Calculations on the aqueous cleavage of the Si-Si bond of SiHF-Si on an edge of a ten-atom cage cut from silicon and capped with H, as on a (100) face (a cluster model of silicon) by F⁻ with NH4⁺ (3 further explicit waters, etchant at 1 mol/L, its parts already together, associative path) with r2SCAN-D4/SMD//B3LYP-D4 (remark: this method missed its lab check) yield a G(reactant complex) − G(separated reactants) at 25 °C of 13.4 kJ mol⁻¹, a free energy of intermediate 1 (adduct) at 25 °C with respect to the separated reactants of 10.7 kJ mol⁻¹, a ΔG(IM2) relative to isolated reactants (bond cleaved, new group on central atom, T = 25 °C) of 53.8 kJ mol⁻¹, a relative free energy ΔG of the bond-cleaved intermediate Int3 bearing a new group on the centre at 25 °C (separated reactants taken as zero) of 54.8 kJ mol⁻¹, a G(TS4) − G(separated reactants) for H transfer at 25 °C of 49.6 kJ mol⁻¹ and a product-complex free energy at 25 °C, referenced to the free reactants of -69.7 kJ mol⁻¹.

Calculations on a Mo atom (bonded to 4 N) of intact adsorbed Mo(NtBu)2(NMe2)2 on clean Cu(111) surface (surface coverage 0.67 nm⁻²) with r2SCAN+rVV10 yield a d_min(Mo–N) of 1.75 Å, a maximum Mo–N bond length of 2.07 Å and a height relative to the topmost heavy atom of the surface before adsorption of 2.7 Å.